Computed values

Compound & System & Method & Remark & Result \\
\hline
thermal ALD of CuAl on Al/Cu-terminated η2-CuAl(001) (axes b < c < a) from Cu(dmap)2, then Al(CH3)2Cl, then H2 & doses: 10 Pa for 2 s then 100 Pa for 10 s then 100 Pa for 10 s, with 5 s purges, dmap: 1-dimethylamino-2-propoxide & a mean-field microkinetic model on r2SCAN+rVV10//rev-vdW-DF2 (worse than guessing on published processes) & this model missed its lab check; growth from the precursor alone may be false; the precursor already loosens a ligand as it lands; the model has no sink for the precursor's carbon, so any that stays limits growth; saturation is unsure, as dense layers rebuild the surface; unlimited, CVD-like growth from an endless supply of gas, with solid C favoured & net Al deposition per ALD cycle at 400 °C 250 atoms/nm²; net Cu deposition per ALD cycle at 400 °C 280 atoms/nm² \\
thermal ALD of Ni2Al3 on Al-terminated Ni2Al3(10-11) from NiCp(NO), then Al(CH3)3, then H2 & doses: 10 Pa for 2 s then 100 Pa for 10 s then 100 Pa for 10 s, with 5 s purges & a mean-field microkinetic model on RPBE//rev-vdW-DF2 (worse than guessing on published processes) & this model missed its lab check; growth from the precursor alone may be false; the model has no sink for the precursor's carbon, so any that stays limits growth; saturation is unsure, as dense layers rebuild the surface; no growth of Ni2Al3, with solid AlN favoured; that may be false, as this functional puts deposition too far uphill & net Al deposition per ALD cycle at 100 °C 0.00 atoms/nm²; net Ni deposition per ALD cycle at 100 °C 0.00 atoms/nm²; net Al deposition per ALD cycle at 200 °C 0.00 atoms/nm²; net Ni deposition per ALD cycle at 200 °C 0.00 atoms/nm² \\
thermal ALD of CuAl2 on Al/Cu-terminated θ-CuAl2(101) from Cu(hfac)(cod), then AlH3(N(CH3)3) & doses: 10 Pa for 2 s then 100 Pa for 10 s, with 5 s purges, cod: 1,5-cyclooctadiene, hfac: hexafluoroacetylacetonate & a mean-field microkinetic model on rev-vdW-DF2 (worse than guessing on published processes) & this model missed its lab check; the precursor already loosens a ligand as it lands; the model has no sink for the precursor's carbon, so any that stays limits growth; some by-products' volatility is assumed; saturation is unsure, as dense layers rebuild the surface; the cycles deposit an excess of the co-reactant's metal, with solid Al2O3 favoured; the co-reactant alone keeps depositing its own metal & net Al deposition per ALD cycle at 100 °C 510 atoms/nm²; net Cu deposition per ALD cycle at 100 °C 0.00 atoms/nm² \\
thermal ALD of NiAl on Al-terminated NiAl(100) from Ni(dmap)2, then AlH3(N(CH3)3) & doses: 10 Pa for 2 s then 100 Pa for 10 s, with 5 s purges, dmap: 1-dimethylamino-2-propoxide & a mean-field microkinetic model on rev-vdW-DF2 (worse than guessing on published processes) & this model missed its lab check; growth from the precursor alone may be false; the precursor already loosens a ligand as it lands; the model has no sink for the precursor's carbon, so any that stays limits growth; saturation is unsure, as dense layers rebuild the surface; by-products leave only because the model's crowding weakens their binding; unlimited, CVD-like growth from an endless supply of gas, off the film's composition, with solid Al2O3 favoured; the amount may depend on the film's assumed reach; the co-reactant alone keeps depositing its own metal & net Al deposition per ALD cycle at 400 °C 1.1e+07 atoms/nm²; net Ni deposition per ALD cycle at 400 °C 120000 atoms/nm² \\
thermal ALD of Al3Ti on Al-terminated Al3Ti(110) from Ti(N(CH3)2)3Cp, then Al(CH3)3, then H2 & doses: 10 Pa for 2 s then 100 Pa for 10 s then 100 Pa for 10 s, with 5 s purges & a mean-field microkinetic model on rev-vdW-DF2 (worse than guessing on published processes) & this model missed its lab check; the model has no sink for the precursor's carbon, so any that stays limits growth; saturation is unsure, as dense layers rebuild the surface; no growth of Al3Ti, with solid TiC favoured; that may be false, as this functional puts deposition too far uphill & net Al deposition per ALD cycle at 100 °C -0.0093 atoms/nm² \\
thermal atomic layer deposition of ZrAl3 on the Al-terminated D0₂₃ ZrAl3(110) surface from ZrCl4 followed by Al(C2H5)3 & doses: 10 Pa for 2 s then 100 Pa for 10 s, with 5 s purges & a mean-field microkinetic model on rev-vdW-DF2 (worse than guessing on published processes) & this model missed its lab check; the cycles deposit an excess of the co-reactant's metal, off the film's composition, with solid C favoured; the amount may depend on the film's assumed reach; the co-reactant alone keeps depositing its own metal & net Al deposition per ALD cycle at 400 °C 610 atoms/nm²; net Zr deposition per ALD cycle at 400 °C 5.7 atoms/nm² \\
RuAl thermal ALD on Al/Ru-terminated RuAl(110) using RuCl4 followed by AlH3(N(CH3)3) & doses: 10 Pa for 2 s then 100 Pa for 10 s, with 5 s purges & a mean-field microkinetic model on RPBE//rev-vdW-DF2 (worse than guessing on published processes) & this model missed its lab check; growth from the precursor alone may be false; some by-products' volatility is assumed; growth, off the film's composition; the amount may depend on the film's assumed reach; the co-reactant alone keeps depositing its own metal; the outcome rests on a by-product's vapour pressure, which is very unsure & net Al deposition per ALD cycle at 100 °C 19 atoms/nm²; net Ru deposition per ALD cycle at 100 °C 5.1 atoms/nm² \\
thermal ALD of IrAl on Al/Ir-terminated IrAl(110) from Ir(acac)3, then AlI3, then H2 & doses: 10 Pa for 2 s then 100 Pa for 10 s then 100 Pa for 10 s, with 5 s purges, acac: acetylacetonate & a mean-field microkinetic model on optB88-vdW//rev-vdW-DF2 (worse than guessing on published processes) & this model missed its lab check; the model has no sink for the precursor's carbon, so any that stays limits growth; no growth of IrAl; that may be false, as this functional puts deposition too far uphill & net Al deposition per ALD cycle at 300 °C 0.0083 atoms/nm²; net Ir deposition per ALD cycle at 300 °C 0.0083 atoms/nm² \\